Within G0W0 with the Bethe-Salpeter equation (from r2SCAN), Na2WO4 in Fd-3m is found to have a calculated optical bandgap at the G0W0/BSE level of 5.50 eV, a lowest G₀W₀-BSE excitation energy at Q = 0 of 5.50 eV and a calculated E$_{b}$ of the optical-gap exciton of 2.37 eV. Within HSE06 hybrid DFT, Ca3V12O29(BO3) in P1 (remark: the magnetic order is undecided) is found to have a net magnetic moment μ of 0.1 μ_B/atom. a (001)-oriented tetragonal Ti$_{4}$CuAu$_{3}$ surface in P4/nmm was studied in r2SCAN meta-GGA, where its surface energy per unit area equals 1.5 J/m2. monoclinic NbO$_{2}$ in P2$_{1}$/c was studied in r2SCAN meta-GGA, where its theoretical density equals 5.90 g/cc, its E$_{hull}$ (compound itself excluded from the hull) equals -22 meV per atom and its cohesive energy (E$_{coh}$) equals 6.83 eV per atom. In experiments on NbO2 (I41/a), the density is 5.9 g/cm³ (X-ray). In experiments on NbO2 (tetragonal, I41/a), the cohesive energy is 6.9272 eV per atom (0 K). tetragonal CdBe$_{3}$Te$_{4}$ in I$\bar{4}$2m was studied in HSE06 with spin-orbit coupling where it matters, averaged at 300 K, over all directions, where its average hole effective mass (HSE06) equals 0.41 mₑ. Within r2SCAN meta-GGA, tetragonal Mo$_{3}$CrSi$_{8}$ in P4/mmm is found to have a V/N of 13 A^3/atom. Within r2SCAN+U+rVV10, monoclinic Ni$_{3}$(HNO$_{3}$)$_{2}$(NO$_{3}$)$_{6}$ in P2$_{1}$/c is found to have a V/N of 11 A^3/atom. Within GGA-PBEsol, monoclinic Ti$_{2}$GaAl$_{4}$Ge in C2/m is found to have a net magnetic moment μ of 0.0 μ_B/atom. triclinic Cu$_{21}$W$_{11}$Se$_{4}$S$_{40}$ in P1 was studied in HSE06 hybrid DFT, where its calculated band gap equals 0.2 eV. Within HSE06 hybrid DFT, HgBe4Te5 in I-4m2 is found to have a calculated band gap of 1.9 eV. a (0001)-oriented trigonal CaPb$_{2}$MgTe$_{2}$O$_{12}$ surface in P$\bar{3}$ (against: water) was studied in r2SCAN+rVV10, where its ionization potential (semilocal DFT) equals 9.25 eV and its semilocal electron affinity χ = E$_{vac}$ − E$_{C}$ equals 7.22 eV. Within HSE06 hybrid DFT, GaAlSb2 in I-42d is found to have a calculated min. direct gap of 1.50 eV, a calculated E$_{gap}$ with SO coupling of 1.16 eV, a theoretical density of 4.85 g/cc and an E$_{hull}$ (compound itself excluded from the hull) of 4 meV per atom. cubic Mg$_{31}$SnO$_{32}$ in Pm$\bar{3}$m was studied in r2SCAN meta-GGA, where its V/N equals 10 A^3/atom. Within the study of a defect (r2SCAN+rVV10, against HSE06's band edges, with one trapped carrier's self-interaction removed), silicon-site boron (BSi) in orthorhombic SiSF$_{2}$ in Amm2 is found to have a formation energy of the defect with the Fermi level at mid-gap, under growth conditions that favour it of 0.80 eV. a (110)-oriented chalcopyrite ZnGeP$_{2}$ surface in I$\bar{4}$2d was studied in r2SCAN meta-GGA, where its surface energy per unit area equals 0.9 J/m2. Within QSGW with the vertex, ZnBeSe2 in Pmn21 is found to have an E$_{g}$ (QSGW with vertex corrections) of 4.05 eV and a minimum vertical gap E$_{g}$,dir at the vertex-corrected QSGW level of 4.05 eV. Within r2SCAN meta-GGA, a (0001)-oriented hexagonal Sr$_{2}$Th$_{3}$Sn$_{3}$C surface in P6$_{3}$/mcm is found to have a WF of 2.6 eV. Hf2Ta4C5 in C2/m was studied in r2SCAN meta-GGA, where its net magnetic moment μ equals 0.0 μ_B/atom. orthorhombic SrBiO$_{2}$I in Cmcm was studied in r2SCAN meta-GGA, where its theoretical density equals 6.49 g/cc and its cohesive energy (E$_{coh}$) equals 4.22 eV per atom. Within r2SCAN+U, tetragonal FeB$_{7}$As$_{8}$O$_{32}$ in I$\bar{4}$ is found to have a theoretical density of 3.61 g/cc and an E$_{hull}$ (compound itself excluded from the hull) of 23 meV per atom. Within HSE06 hybrid DFT, tetragonal LiZn$_{2}$GaO$_{4}$ in I$\bar{4}$ is found to have a calculated min. direct gap of 3.61 eV, a calculated E$_{gap}$ with SO coupling of 3.61 eV, a theoretical density of 4.98 g/cc and an E$_{hull}$ (compound itself excluded from the hull) of 16 meV per atom. tetragonal TiAl$_{2}$Ge in I4/mmm was studied in DFT-LDA, where its shear modulus equals 79 GPa and its elastic modulus (E) equals 195 GPa. Within r2SCAN+U, K2Ni2Si2O7 in P63/mcm is found to have a calculated band gap of 4.3 eV. orthorhombic CdSnN$_{2}$ was studied in HSE06 hybrid DFT, where its calculated min. direct gap equals 0.86 eV and its theoretical density equals 6.94 g/cc. Rb2Mg7Mo12O32 in R-3m was studied in r2SCAN meta-GGA, where its calculated band gap equals 1.8 eV. Within r2SCAN meta-GGA, tetragonal Mg$_{4}$Au$_{5}$Hg$_{2}$ in I4/mmm is found to have a V/N of 19 A^3/atom. Within GGA-PBEsol, the (001) surface plane of MgSiTe₃ in P1̄ is found to have a surface energy per unit area of 0.1 J/m2. Within r2SCAN meta-GGA, hexagonal Ir$_{3}$Si$_{2}$ in P$\bar{6}$m2 is found to have a net magnetic moment μ of 0.0 μ_B/atom. Within r2SCAN+rVV10, tetragonal GaBP$_{2}$ in I$\bar{4}$2d is found to have a net magnetic moment μ of 0.0 μ_B/atom. monoclinic Lu$_{2}$Sc$_{3}$O$_{7}$ in C2/m was studied in r2SCAN meta-GGA, where its V/N equals 12 A^3/atom. Within r2SCAN+rVV10, orthorhombic Zr(BH$_{4}$)$_{2}$F$_{2}$ in Fmm2 is found to have a theoretical density of 2.17 g/cc, an E$_{hull}$ (compound itself excluded from the hull) of 25 meV per atom and a cohesive energy (E$_{coh}$) of 3.91 eV per atom. a (0001)-oriented hexagonal ZnTa$_{3}$S$_{6}$ surface in P6$_{3}$/mcm was studied in GGA-PBEsol, where its WF equals 4.6 eV.